PBE+D3(BJ) predicts that a sheet of LiGaCl4 (space group C2/m) (2 layers) has a mean distance to the nearest neighbour of 2.389 Å, a height between the outermost atoms of 8.644 Å and a mean spacing of the layers of 5.841 Å.
DFT (PBEsol) gives Al1 In1 N2 (space group P3m1) a lattice constant a of 3.307 Å, a lattice constant c of 5.449 Å, a density of 5.464 g/cm³, a mean distance to the nearest neighbour of 1.953 Å and a mean distance from In to its 4 nearest neighbours of 2.115 Å.
MACE-MPA-0 (machine-learned potential) gives B1 SrTe a formation energy of -1.77 eV per atom.
PBEsol+D3(BJ) predicts that As1 Hg3 I1 S1 Se3 (space group P6_3mc) has a calculated band gap of 1.40 eV.